Calculated properties

## monolayer GeSe in the SnS structure, relaxed from a polar start
r²SCAN+rVV10 results
remark: not checked against measurements
smallest Ge-Se separation for Ge atoms having 5 neighbors: 2.53 Å
largest Ge–Se interatomic distance for Ge with 5 neighbours: 3.45 Å